DFT results

CsZr2As3 (space group R-3m) / r2SCAN meta-GGA / formation energy -0.90 eV/atom
Y5TaN6 (space group C2/c) / r2SCAN, for its lowest face / surface energy 1.18 J/m² / work function 1.59 eV
Zr2ON2 (space group C2/m) / r2SCAN meta-GGA / binding energy of a hydrogen-like donor 16.4 meV / orbital radius of a hydrogen-like donor 11.1 Å / static permittivity that screens a point charge 39.5
Ca3Nb2S7 (space group Cmc2_1) / r2SCAN+rVV10 / bulk modulus 72 GPa
ThGe (space group I4_1md) / r2SCAN meta-GGA / density 8.89 g/cm³ / energy above competing phases 383 meV/atom / cohesive energy 5.44 eV/atom / states at Fermi level 0.24 per eV per atom [measured: ThGe (Fm-3m): density 9.17 g/cm³ (theoretical)]
Cr2V4N7 (space group P-6m2) / r2SCAN meta-GGA / shear modulus 269 GPa / Young's modulus 632 GPa
Ba6Ca4V6O25 (space group P-3) / HSE06 hybrid DFT / computed band gap 4.05 eV
Ta3AlC2 MAX phase / r2SCAN+rVV10 / density 12.52 g/cm³ / energy above competing phases -13 meV/atom / cohesive energy 8.03 eV/atom / states at Fermi level 0.07 per eV per atom [measured: density 12.2 g/cm³ (theoretical density from lattice parameters)]
WMoSe2S2 (space group P-6m2) / r2SCAN+rVV10 / formation energy -0.81 eV/atom
NiIrGe2 (space group C2/m) / r2SCAN meta-GGA / magnetic moment 0.00 μB/atom
Ca6Ni16Si7 (space group Fm-3m) / r2SCAN meta-GGA / volume 13.7 Å³/atom
Th2Ni17-type Y2Co17 / r2SCAN meta-GGA / shear modulus 62 GPa / Young's modulus 164 GPa
Sc2Ti6C7 (space group C2/m), H interstitial defect (H_{i}) / r2SCAN meta-GGA / binding energy of one added H atom 1.36 eV / volume that one added H atom takes up -1.1 Å³ / change of the cell's net moment with one H atom added -0.90 μB
LaY2O3(OH)Se (space group R-3m) / optB86b-vdW / formation energy -3.02 eV/atom
chopinite magnesium phosphate / HSE06 hybrid DFT / magnetic moment 0.00 μB/atom
CrNb5O6 (space group P4/mmm) / r2SCAN meta-GGA / volume 12.2 Å³/atom